Calculated properties

r2SCAN run on HfZrSi2O8 [I-4m2] finished: energy of formation = -3.44 eV/atom
r2SCAN run on PbSrHf2O6 [#38] (remark: doubtful: it includes the strain energy of another functional's geometry) finished: energy of formation = -3.16 eV/atom
SevenNet-0 (machine-learned potential) run on BAlN2 [#115] finished: energy of formation = -1.03 eV/atom
PBEsol run on ordered CdS0.25Te0.75 [#25] finished: energy of formation = -0.42 eV/atom
PBEsol run on NaLaHf2O6 [#38] (remark: doubtful: it includes the strain energy of another functional's geometry) finished: energy of formation = -3.33 eV/atom
PBE run on CsNaClI [R3m] finished: energy of formation = -1.65 eV/atom
LDA run on HfW5CN5 [#156] (remark: doubtful: it includes the strain energy of another functional's geometry) finished: energy of formation = -0.69 eV/atom
PBE run on CsCrP2Se7 [#5] finished: energy of formation = -0.42 eV/atom
PBE+D3(BJ) run on CuBiO3 [#167] (remark: doubtful: it includes the strain energy of another functional's geometry) finished: energy of formation = -0.73 eV/atom
PBE run on NbW3S4Se4 [#6] (remark: doubtful: it includes the strain energy of another functional's geometry) finished: energy of formation = -0.75 eV/atom
r2SCAN run on MgB2Ge2 [#58] finished: energy of formation = 0.29 eV/atom
SevenNet-l3i5 (machine-learned potential) run on TaNiAl2 [I4/mmm] finished: energy of formation = -0.20 eV/atom
PET-OMat-S (machine-learned potential) run on TiWS3Se [#156] (remark: doubtful: it includes the strain energy of another functional's geometry) finished: energy of formation = -0.89 eV/atom
SevenNet-l3i5+D3(BJ) (machine-learned potential) run on h-ScN finished: energy of formation = -1.92 eV/atom; vs expt.: ScN (Fm-3m): formation enthalpy = -284.5 kJ/mol (single crystal, 298 K)
PET-OMat-S (machine-learned potential) run on Pd5Mg3 [#55] finished: energy of formation = -0.64 eV/atom
MACE-MPA-0 (machine-learned potential) run on YPd2Si2 [#139] finished: energy of formation = -0.96 eV/atom